Simulation summary

Hf2 La1 Na1 O6 [P4/mmm] by HSE06 → computed band gap 5.08 eV
NiAs2 [Fm-3m], +1.5% uniaxial strain along [110], other dimensions held by PBEsol → nearest-neighbor distance averaged over all atoms 2.505 angstrom, shortest center-to-vertex distance in the Ni coordination polyhedron 2.505 angstrom, distance from nickel to the furthest atom in its first coordination sphere 2.527 angstrom